Simulation summary

Task: estimate the VASP (PBE) result for the −3% strained C-terminated 3C-SiC(111) surface functionalized with ⅔ CN and ⅓ P.
Answer: grafting energy 0.568 eV per site, ionization energy I 9.84 eV and electron affinity 8.73 eV

Q: What does our DFT code (LDA) give for CN on Ge(111) at +0.7% strain?
A: The grafting energy is 0.276 eV per site, the ionization energy I is 8.81 eV and the electron affinity is 8.81 eV.

Task: estimate the DFT (PBEsol) result for ⅓ CF3 + ⅓ H + ⅓ P on Si(111) at +0.5% strain.
Answer: grafting energy 0.194 eV per site

Task: estimate the DFT code (LDA) result for a slab of Si(111) (surface site fractions ⅔ H and ⅓ I, lattice strain −1%).
Answer: grafting energy -0.282 eV per site, ionization energy I 4.99 eV and electron affinity 4.61 eV